Relaxed structures from a DFT study of Si on C's site at the C core of the Frank partial of vacancy type in SiC (P63mc)

They can include metastable forms and reference structures, such as a clean host or a free molecule. Learned potentials proposed many of the starting structures, and made any amorphous part.

The defect in the dipole's cell (C359Si361, charge +2), relaxed in r2SCAN:
720
Lattice="15.9459 -19.0004 0.0069 16.0182 19.0004 0.1043 0 0 12.3107" pbc="T T T"
C 15.936 -9.075 0.031
Si 19.472 -8.433 0.049
C 14.198 -6.49 0.05
C 21.251 -8.994 0.052
C 19.481 -6.546 0.072
Si 15.986 -5.933 0.068
Si 21.236 -5.863 0.074
C 16.034 -4.061 0.104
C 21.254 -3.999 0.094
C 10.721 -3.741 0.054
Si 17.8 -3.439 0.109
Si 12.562 -3.348 0.098
C 17.88 -1.566 0.149
Si 21.362 -0.914 0.15
C 9.013 2.955 0.086
Si 10.766 3.799 0.138
Si 21.252 3.988 0.146
Si 16.042 4.06 0.149
C 10.7 5.635 0.109
Si 7.113 5.763 0.062
C 21.277 5.849 0.106
C 16.013 5.931 0.12
Si 12.472 6.395 0.114
Si 17.775 6.571 0.113
C 7.127 7.661 0.063
C 12.472 8.265 0.094
C 17.768 8.462 0.089
Si 10.663 8.694 0.084
Si 15.994 9.08 0.089
C 10.663 10.569 0.064
C 12.716 -1.516 0.17
Si 11.026 -0.872 0.223
Si 16.145 -0.937 0.158
C 16.134 0.929 0.189
Si 9.323 1.181 0.236
Si 14.407 1.554 0.199
Si 19.545 1.55 0.22
C 14.299 3.412 0.157
C 19.495 3.42 0.154
C 11.097 0.924 0.262
C 21.279 0.915 0.302
Si 6.241 0.263 1.257
C 25.258 0.461 1.347
C 7.998 -3.329 1.421
C 2.611 -2.91 1.447
Si 4.429 -2.331 1.425
C 4.436 -0.365 1.353
Si 0.772 0.324 1.431
C 16.777 -16.754 1.474
C 18.615 -14.2 1.523
C 13.232 -14.038 1.502
Si 15.028 -13.488 1.515
Si 20.398 -13.511 1.549
C 15.042 -11.571 1.544
C 9.73 -11.102 1.519
Si 13.285 -10.826 1.537
C 7.943 -8.395 1.501
Si 11.517 -8.159 1.539
C 6.157 -5.688 1.481
Si 7.962 -5.252 1.466
Si 24.229 -1.103 1.539
C 30.886 -0.307 1.541
Si 27.183 0.532 1.48
C 6.344 2.29 1.488
Si 2.651 2.882 1.475
C 20.401 -11.587 1.574
Si 18.605 -10.993 1.563
C 18.598 -9.096 1.581
C 13.267 -8.934 1.555
C 23.924 -8.741 1.6
Si 16.83 -8.458 1.577
Si 22.117 -8.301 1.596
C 16.846 -6.569 1.604
C 22.117 -6.435 1.61
C 11.523 -6.275 1.558
Si 18.612 -5.937 1.614
Si 13.343 -5.84 1.591
Si 23.865 -5.707 1.6
C 18.649 -4.065 1.642
C 13.401 -3.986 1.637
C 23.844 -3.889 1.598
Si 15.19 -3.422 1.648
Si 20.4 -3.404 1.641
Si 9.85 -3.112 1.605
Si 25.497 -2.975 1.592
C 29.106 -2.933 1.568
C 27.364 2.52 1.564
Si 29.183 3.026 1.577
Si 8.046 3.331 1.626
Si 23.878 3.798 1.577
C 8.028 5.229 1.615
C 23.933 5.645 1.589
Si 25.754 6 1.602
Si 9.783 6.12 1.642
Si 20.417 6.505 1.642
C 9.797 7.994 1.626
Si 7.981 8.387 1.603
C 15.125 8.426 1.633
C 20.417 8.387 1.621
Si 23.993 8.714 1.609
Si 13.334 8.953 1.629
Si 18.655 9.071 1.624
C 13.32 10.847 1.607
C 18.637 10.969 1.605
Si 11.511 11.305 1.601
Si 22.198 11.399 1.603
Si 16.854 11.63 1.604
C 11.494 13.217 1.589
C 16.833 13.552 1.583
Si 13.214 14.09 1.581
Si 18.626 14.16 1.579
Si 14.963 16.754 1.557
C 15.284 -1.555 1.696
C 20.495 -1.544 1.683
Si 13.565 -0.918 1.718
Si 18.739 -0.938 1.692
C 18.701 0.926 1.749
Si 16.969 1.562 1.728
C 11.683 3.339 1.698
C 16.899 3.438 1.692
C 22.093 3.358 1.689
Si 13.427 4.004 1.691
Si 18.647 4.055 1.688
C 13.377 5.85 1.659
C 18.642 5.93 1.656
Si 15.134 6.543 1.655
C 10.067 -1.315 1.769
C 13.576 0.927 1.75
Si 11.854 1.533 1.79
Si 22.17 1.513 1.88
Si 8.634 -0.222 2.014
C 7.014 -0.653 2.726
Si 24.479 1.275 2.833
Si 7.1 -2.604 2.926
Si 3.529 0.307 2.938
C 14.037 -16.692 3.007
Si 15.865 -16.096 3.018
C 15.911 -14.173 3.049
Si 12.38 -13.299 3.046
Si 8.846 -7.867 3.041
C 8.833 -5.965 3.02
Si 5.282 -4.992 3.013
C 5.291 -3.063 2.978
C 1.703 -0.329 2.965
C 28.057 -0.27 3.042
C 3.579 2.237 3.007
Si 5.386 2.924 3.032
Si 17.706 -13.553 3.065
C 17.716 -11.637 3.094
C 12.384 -11.386 3.072
Si 15.94 -10.97 3.088
Si 21.261 -10.877 3.121
Si 10.637 -10.576 3.061
C 15.936 -9.075 3.109
C 21.251 -8.994 3.129
C 10.601 -8.683 3.072
Si 14.18 -8.371 3.101
Si 19.472 -8.432 3.127
Si 24.798 -8.034 3.14
C 14.198 -6.491 3.128
C 19.481 -6.546 3.149
C 24.799 -6.166 3.138
Si 15.986 -5.933 3.146
Si 10.667 -5.606 3.104
Si 26.52 -5.264 3.135
Si 22.993 -3.315 3.136
C 26.492 -3.336 3.129
Si 28.154 -2.332 3.102
C 23.158 -1.419 3.11
Si 29.952 0.356 3.077
C 24.698 3.092 3.095
Si 26.542 3.324 3.113
C 5.381 4.876 3.081
C 26.601 5.246 3.137
Si 7.11 5.765 3.14
Si 23.075 6.325 3.139
C 7.126 7.663 3.14
C 23.076 8.2 3.146
C 10.663 10.57 3.142
C 21.299 10.838 3.145
C 15.973 10.981 3.147
Si 14.174 11.556 3.143
Si 19.527 11.569 3.143
C 14.143 13.495 3.124
C 19.506 13.483 3.123
Si 15.921 14.185 3.12
C 15.895 16.115 3.099
Si 17.711 16.743 3.09
Si 21.236 -5.863 3.152
C 16.034 -4.061 3.181
C 21.254 -3.999 3.172
C 10.718 -3.744 3.161
Si 17.8 -3.439 3.187
Si 12.557 -3.35 3.183
C 17.879 -1.566 3.226
Si 16.144 -0.937 3.236
Si 21.363 -0.914 3.228
C 9.016 2.965 3.217
C 14.299 3.412 3.235
C 19.495 3.42 3.232
Si 10.765 3.803 3.229
Si 21.252 3.988 3.223
Si 16.042 4.06 3.227
C 10.7 5.638 3.192
C 21.276 5.849 3.184
C 16.013 5.931 3.199
Si 12.472 6.396 3.194
Si 17.775 6.57 3.192
C 12.472 8.266 3.172
C 17.769 8.462 3.168
Si 10.663 8.694 3.163
Si 21.32 8.947 3.157
Si 15.994 9.08 3.168
C 12.696 -1.515 3.265
Si 10.999 -0.878 3.324
C 16.132 0.929 3.267
Si 14.405 1.554 3.277
Si 19.546 1.55 3.298
C 11.056 0.918 3.356
C 21.28 0.915 3.38
Si 9.296 1.215 3.625
Si 6.257 0.231 4.332
C 25.259 0.461 4.424
Si 7.964 -5.258 4.541
C 7.986 -3.345 4.486
C 2.61 -2.911 4.53
Si 4.428 -2.333 4.509
C 4.453 -0.368 4.463
Si 0.771 0.324 4.512
C 16.776 -16.753 4.552
C 18.614 -14.199 4.6
C 13.232 -14.038 4.58
Si 15.028 -13.488 4.592
Si 20.398 -13.51 4.626
C 15.042 -11.571 4.621
C 9.73 -11.102 4.597
Si 18.604 -10.993 4.64
Si 13.286 -10.826 4.615
C 13.268 -8.934 4.633
C 7.943 -8.394 4.58
Si 11.517 -8.16 4.62
C 11.525 -6.279 4.641
C 6.157 -5.69 4.558
C 29.106 -2.933 4.646
Si 24.23 -1.103 4.617
C 30.885 -0.307 4.62
Si 27.183 0.532 4.558
C 6.342 2.284 4.554
C 27.364 2.52 4.642
Si 2.65 2.883 4.553
Si 14.963 16.754 4.636
C 20.401 -11.586 4.652
C 18.598 -9.096 4.659
C 23.923 -8.742 4.678
Si 16.83 -8.458 4.655
Si 22.117 -8.3 4.673
C 16.846 -6.569 4.681
C 22.117 -6.435 4.688
Si 18.612 -5.937 4.691
Si 13.345 -5.841 4.67
Si 23.865 -5.707 4.678
C 18.649 -4.064 4.719
C 13.403 -3.987 4.716
C 23.844 -3.889 4.675
Si 15.192 -3.423 4.726
Si 20.4 -3.404 4.719
Si 9.81 -3.047 4.686
Si 25.497 -2.975 4.67
Si 29.183 3.026 4.655
Si 8.017 3.362 4.72
Si 23.878 3.798 4.655
C 8.018 5.248 4.7
C 23.933 5.645 4.667
C 13.376 5.847 4.737
C 18.642 5.93 4.735
Si 25.754 6 4.68
Si 9.78 6.121 4.723
Si 15.133 6.541 4.734
Si 20.417 6.505 4.721
C 9.796 7.994 4.705
Si 7.98 8.386 4.683
C 15.125 8.425 4.711
C 20.417 8.387 4.7
Si 23.993 8.714 4.687
Si 13.333 8.951 4.708
Si 18.655 9.071 4.705
C 13.319 10.846 4.686
C 18.637 10.969 4.688
Si 11.511 11.305 4.679
Si 22.197 11.398 4.683
Si 16.854 11.629 4.683
C 11.494 13.217 4.667
C 16.833 13.552 4.664
Si 13.214 14.09 4.66
Si 18.625 14.16 4.658
C 15.285 -1.557 4.773
C 20.495 -1.544 4.76
Si 13.567 -0.921 4.799
Si 18.739 -0.938 4.769
C 13.58 0.922 4.827
C 18.701 0.926 4.826
Si 16.969 1.562 4.805
C 11.688 3.326 4.776
C 16.899 3.438 4.77
C 22.094 3.358 4.767
Si 13.427 4 4.77
Si 18.647 4.055 4.766
C 9.934 -1.195 4.888
Si 11.859 1.518 4.885
Si 22.171 1.513 4.957
C 8.769 -0.16 5.154
C 7.35 -0.587 5.626
Si 24.479 1.275 5.91
Si 7.177 -2.549 5.982
C 1.702 -0.326 6.045
Si 3.528 0.308 6.018
C 14.037 -16.692 6.085
Si 15.865 -16.096 6.096
C 15.911 -14.172 6.127
Si 17.706 -13.552 6.142
Si 12.38 -13.299 6.123
C 12.383 -11.386 6.149
Si 10.637 -10.576 6.14
Si 8.848 -7.863 6.119
C 8.835 -5.96 6.097
Si 5.307 -4.964 6.09
C 5.341 -3.006 6.053
C 28.056 -0.269 6.12
C 3.577 2.238 6.084
Si 5.385 2.92 6.106
C 17.716 -11.636 6.172
Si 15.94 -10.969 6.166
Si 21.26 -10.876 6.2
C 15.936 -9.075 6.187
C 21.251 -8.993 6.207
C 10.6 -8.683 6.151
Si 14.18 -8.37 6.179
Si 19.472 -8.432 6.204
Si 24.798 -8.034 6.218
C 14.199 -6.49 6.206
C 19.481 -6.546 6.227
C 24.799 -6.166 6.216
Si 15.986 -5.933 6.224
Si 21.236 -5.863 6.23
Si 10.665 -5.587 6.175
Si 26.52 -5.264 6.213
C 21.255 -3.999 6.249
C 10.71 -3.712 6.223
Si 22.993 -3.315 6.214
C 26.492 -3.336 6.206
Si 28.154 -2.332 6.18
C 23.158 -1.419 6.188
Si 29.951 0.356 6.155
C 24.698 3.092 6.173
Si 26.542 3.324 6.191
C 5.379 4.874 6.158
C 26.601 5.246 6.214
Si 7.107 5.769 6.225
Si 23.075 6.325 6.217
C 7.124 7.666 6.221
C 23.076 8.201 6.225
C 12.469 8.259 6.25
C 17.768 8.461 6.248
Si 10.662 8.693 6.241
Si 21.32 8.949 6.235
Si 15.993 9.08 6.247
C 10.663 10.569 6.22
C 21.301 10.84 6.224
C 15.973 10.982 6.226
Si 14.174 11.556 6.221
Si 19.535 11.579 6.221
C 14.144 13.495 6.202
C 19.524 13.503 6.2
Si 15.922 14.186 6.199
C 15.896 16.116 6.178
Si 17.712 16.746 6.17
C 16.035 -4.061 6.259
Si 17.801 -3.439 6.264
Si 12.556 -3.346 6.256
C 17.879 -1.566 6.304
C 12.696 -1.515 6.336
Si 16.144 -0.937 6.313
Si 21.363 -0.914 6.305
C 16.133 0.928 6.344
C 8.987 2.876 6.266
C 14.3 3.411 6.313
C 19.495 3.42 6.309
Si 10.746 3.766 6.303
Si 21.252 3.988 6.301
Si 16.043 4.059 6.305
C 10.69 5.614 6.266
C 21.277 5.849 6.262
C 16.013 5.93 6.277
Si 12.466 6.386 6.271
Si 17.775 6.57 6.27
Si 10.997 -0.878 6.402
C 11.043 0.914 6.434
Si 14.405 1.553 6.358
Si 19.547 1.551 6.374
C 21.281 0.915 6.457
Si 9.237 1.055 6.564
Si 6.294 0.279 7.416
C 4.479 -0.352 7.521
C 25.258 0.461 7.502
C 16.777 -16.752 7.63
C 6.165 -5.679 7.635
Si 7.972 -5.244 7.618
C 8.003 -3.33 7.561
C 2.625 -2.901 7.605
Si 4.449 -2.312 7.583
Si 0.772 0.325 7.59
Si 27.182 0.532 7.636
C 6.341 2.294 7.636
Si 2.65 2.884 7.631
C 18.613 -14.198 7.678
C 13.232 -14.038 7.657
Si 15.027 -13.487 7.67
Si 20.396 -13.511 7.704
C 15.041 -11.57 7.699
C 20.4 -11.587 7.729
C 9.73 -11.102 7.674
Si 18.604 -10.993 7.718
Si 13.285 -10.825 7.692
C 18.598 -9.096 7.737
C 13.266 -8.932 7.71
Si 16.83 -8.458 7.733
C 7.944 -8.391 7.658
Si 11.515 -8.154 7.695
C 11.522 -6.268 7.713
Si 13.344 -5.838 7.746
Si 25.497 -2.975 7.748
C 29.106 -2.932 7.724
Si 24.229 -1.103 7.695
C 30.885 -0.306 7.698
C 27.364 2.52 7.719
Si 29.183 3.027 7.733
Si 23.878 3.798 7.733
C 23.933 5.645 7.744
C 11.495 13.217 7.745
C 16.839 13.556 7.74
Si 13.214 14.091 7.737
Si 18.634 14.17 7.735
Si 14.964 16.755 7.714
C 23.924 -8.741 7.756
Si 22.117 -8.301 7.751
C 16.846 -6.569 7.759
C 22.117 -6.435 7.766
Si 18.613 -5.937 7.769
Si 23.865 -5.708 7.756
C 18.65 -4.065 7.797
C 13.401 -3.985 7.791
C 23.844 -3.889 7.753
Si 15.19 -3.422 7.803
Si 20.401 -3.404 7.796
Si 9.821 -3.027 7.768
C 15.283 -1.556 7.849
C 20.496 -1.545 7.837
Si 18.741 -0.938 7.846
Si 8.03 3.327 7.783
C 16.901 3.438 7.846
C 22.094 3.358 7.844
Si 13.422 3.997 7.845
Si 18.648 4.055 7.844
C 8.026 5.226 7.769
C 13.374 5.844 7.814
C 18.643 5.93 7.812
Si 25.753 6 7.758
Si 9.779 6.111 7.798
Si 15.132 6.541 7.811
Si 20.418 6.505 7.798
C 9.797 7.988 7.781
Si 7.981 8.387 7.76
C 15.124 8.424 7.789
C 20.417 8.388 7.778
Si 23.994 8.716 7.765
Si 13.332 8.948 7.785
Si 18.656 9.075 7.781
C 13.319 10.845 7.763
C 18.64 10.975 7.764
Si 11.511 11.305 7.757
Si 22.201 11.405 7.759
Si 16.857 11.633 7.76
Si 13.563 -0.918 7.875
C 13.573 0.926 7.902
C 18.704 0.926 7.902
Si 16.972 1.563 7.881
C 11.683 3.322 7.851
C 9.954 -1.185 7.969
Si 11.842 1.512 7.952
Si 22.171 1.513 8.035
C 8.779 -0.1 8.2
C 7.326 -0.572 8.701
Si 24.479 1.275 8.988
C 5.347 -3 9.129
Si 7.181 -2.53 9.05
C 1.71 -0.323 9.118
Si 3.543 0.314 9.091
C 14.037 -16.691 9.163
Si 15.864 -16.095 9.173
C 15.911 -14.172 9.205
Si 17.706 -13.552 9.22
Si 12.38 -13.299 9.201
C 17.716 -11.636 9.25
C 12.383 -11.385 9.227
Si 15.94 -10.969 9.243
Si 10.637 -10.575 9.216
C 10.6 -8.682 9.226
Si 8.849 -7.86 9.196
C 8.836 -5.956 9.175
Si 5.311 -4.956 9.167
C 28.056 -0.269 9.197
Si 29.95 0.357 9.232
C 3.58 2.242 9.162
Si 5.387 2.924 9.189
C 5.38 4.876 9.235
Si 17.719 16.749 9.245
Si 21.261 -10.877 9.276
C 15.936 -9.075 9.264
C 21.251 -8.993 9.285
Si 14.18 -8.37 9.256
Si 19.472 -8.432 9.282
Si 24.798 -8.034 9.296
C 14.199 -6.49 9.282
C 19.481 -6.546 9.305
C 24.799 -6.166 9.294
Si 15.986 -5.933 9.3
Si 21.236 -5.864 9.308
Si 10.666 -5.582 9.252
Si 26.52 -5.264 9.29
C 16.035 -4.062 9.335
C 21.254 -3.999 9.327
C 10.714 -3.708 9.303
Si 17.801 -3.439 9.341
Si 12.558 -3.343 9.335
Si 22.992 -3.315 9.291
C 26.492 -3.336 9.284
Si 28.154 -2.332 9.257
C 23.158 -1.419 9.266
C 8.991 2.876 9.342
C 24.698 3.092 9.251
Si 26.542 3.324 9.268
C 26.601 5.246 9.292
C 10.691 5.614 9.343
Si 7.11 5.767 9.292
C 21.277 5.849 9.339
Si 23.075 6.326 9.295
Si 12.466 6.386 9.348
Si 17.775 6.571 9.347
C 7.125 7.664 9.293
C 23.076 8.201 9.302
C 12.469 8.259 9.328
C 17.769 8.463 9.323
Si 10.662 8.692 9.316
Si 21.321 8.951 9.312
Si 15.994 9.081 9.323
C 10.663 10.569 9.297
C 21.303 10.844 9.3
C 15.974 10.983 9.302
Si 14.174 11.557 9.297
Si 19.537 11.582 9.298
C 14.146 13.496 9.279
C 19.528 13.507 9.278
Si 15.925 14.188 9.275
C 15.9 16.118 9.254
C 17.882 -1.566 9.379
C 12.7 -1.513 9.417
Si 16.148 -0.937 9.388
Si 21.363 -0.914 9.383
C 16.137 0.929 9.417
Si 14.411 1.554 9.427
C 14.301 3.412 9.387
C 19.495 3.42 9.387
Si 10.747 3.765 9.377
Si 21.252 3.988 9.379
Si 16.043 4.06 9.381
C 16.014 5.931 9.353
Si 10.999 -0.873 9.476
C 11.054 0.918 9.519
C 21.28 0.915 9.535
Si 19.546 1.55 9.453
Si 9.244 1.049 9.6
Si 6.316 0.259 10.487
C 8.002 -3.328 10.636
C 4.482 -0.353 10.596
C 25.258 0.461 10.58
C 16.777 -16.752 10.706
C 13.232 -14.038 10.735
Si 15.028 -13.488 10.748
C 7.944 -8.391 10.734
C 6.164 -5.678 10.713
Si 7.971 -5.242 10.695
C 2.625 -2.901 10.682
Si 4.449 -2.311 10.658
Si 0.77 0.326 10.663
Si 27.182 0.532 10.713
C 6.35 2.298 10.718
Si 2.651 2.885 10.708
C 18.615 -14.198 10.756
Si 20.399 -13.51 10.782
C 15.042 -11.571 10.777
C 20.401 -11.586 10.807
C 9.73 -11.101 10.752
Si 18.605 -10.993 10.796
Si 13.285 -10.826 10.77
C 18.598 -9.096 10.814
C 13.267 -8.933 10.788
C 23.924 -8.742 10.833
Si 16.83 -8.458 10.81
Si 22.117 -8.301 10.829
Si 11.517 -8.159 10.77
C 16.846 -6.568 10.837
C 22.117 -6.435 10.843
C 11.525 -6.277 10.785
Si 18.612 -5.937 10.847
Si 13.345 -5.84 10.823
Si 23.865 -5.707 10.834
C 23.844 -3.889 10.831
Si 9.82 -3.028 10.846
Si 25.497 -2.975 10.826
C 29.106 -2.932 10.8
Si 24.229 -1.103 10.772
C 30.885 -0.306 10.773
C 27.364 2.52 10.797
Si 29.183 3.027 10.811
Si 8.03 3.353 10.84
Si 23.878 3.798 10.81
C 8.023 5.242 10.84
C 23.933 5.645 10.822
Si 25.754 6 10.835
Si 7.981 8.385 10.836
Si 23.994 8.717 10.842
C 13.319 10.846 10.839
C 18.64 10.975 10.839
Si 11.511 11.305 10.834
Si 22.201 11.406 10.837
Si 16.857 11.633 10.837
C 11.495 13.217 10.822
C 16.839 13.556 10.817
Si 13.214 14.091 10.814
Si 18.634 14.17 10.812
Si 14.964 16.755 10.789
C 18.649 -4.064 10.875
C 13.405 -3.987 10.867
Si 15.193 -3.423 10.879
Si 20.4 -3.404 10.874
C 15.293 -1.557 10.924
C 20.495 -1.544 10.915
Si 13.578 -0.918 10.945
Si 18.739 -0.938 10.924
C 11.693 3.331 10.926
C 16.899 3.438 10.925
C 22.094 3.358 10.922
Si 13.429 4.002 10.921
Si 18.647 4.055 10.921
C 13.378 5.849 10.891
C 18.643 5.93 10.889
Si 9.781 6.119 10.871
Si 15.134 6.543 10.888
Si 20.417 6.505 10.875
C 9.797 7.992 10.857
C 15.125 8.426 10.865
C 20.417 8.388 10.854
Si 13.333 8.95 10.861
Si 18.656 9.075 10.858
C 13.595 0.926 10.973
C 18.701 0.926 10.981
Si 11.877 1.523 11.012
Si 16.969 1.562 10.959
C 9.944 -1.18 11.052
Si 22.17 1.513 11.113
C 8.774 -0.103 11.284
C 7.307 -0.585 11.819
Si 7.174 -2.545 12.13
Si 24.479 1.275 12.066
C 14.037 -16.692 12.24
Si 5.306 -4.963 12.245
C 5.34 -3.007 12.209
C 1.7 -0.326 12.191
Si 3.526 0.311 12.156
C 3.58 2.24 12.238
Si 15.865 -16.096 12.25
C 15.911 -14.173 12.283
Si 17.707 -13.552 12.298
Si 12.38 -13.299 12.278
C 17.717 -11.636 12.328
C 12.383 -11.385 12.304
Si 15.94 -10.97 12.321
Si 10.637 -10.575 12.294
C 10.601 -8.682 12.304
Si 14.179 -8.37 12.334
Si 8.846 -7.863 12.274
C 8.833 -5.958 12.253
Si 10.669 -5.602 12.321
Si 28.154 -2.332 12.334
C 23.157 -1.419 12.343
C 28.056 -0.269 12.275
Si 29.951 0.356 12.309
Si 5.39 2.923 12.263
C 24.698 3.092 12.328
Si 26.542 3.324 12.346
C 5.382 4.875 12.314
C 15.896 16.116 12.331
Si 17.713 16.746 12.32
Si 21.262 -10.878 12.354
Si 24.798 -8.034 12.373
C 24.799 -6.166 12.371
Si 26.52 -5.264 12.367
Si 22.992 -3.315 12.369
C 26.492 -3.336 12.361
C 26.601 5.246 12.37
Si 23.075 6.325 12.372
C 23.076 8.2 12.379
Si 21.32 8.949 12.389
C 21.301 10.841 12.376
C 15.973 10.982 12.379
Si 14.174 11.556 12.374
Si 19.535 11.578 12.375
C 14.144 13.496 12.356
C 19.524 13.502 12.356
Si 15.922 14.186 12.352
